Sb_Ge (site 2 of 7) in Ge₇Si [No. 156] (1 out of 28) was studied in GFN1-xTB (tight binding), where its computed energy of the lowest unoccupied state relative to the highest occupied state equals 0.000 eV.
Within optB88-vdW, a sheet of 3R-NbS2 [R3m] (3 layers) is found to have an electronic density of states near the Fermi level (within about 0.2 eV) of 0.899 states/eV per atom.